crystal & system & method & remark & initial-state O 1s core-level shift (CLS) from the mean O binding energy in the defect-free film [eV] & defect-induced initial-state shift in the O 1s binding energy of the same atom [eV] \\
\hline
amorphous-phase InGaZnO4 & O atom (bonded to 2 In and 1 Ga; 3.36 Å from the defect) at interstitial H (charge -1; as a hydroxyl; nearest metals Zn at 2.4 Å, In at 2.6 Å, In at 2.6 Å, Zn at 2.8 Å and In at 3.2 Å) & r²SCAN & not checked against measurements; a learned potential made the glass; it may ionize in a larger cell; metals trap two of the electrons, and in HSE06 such forms are almost never as stable as charge +1; includes a lasting rearrangement of the glass; without the cell's charged background, about 0.2 eV higher per unit of positive charge; with the core hole its sign may differ & -0.36 & -0.37 \\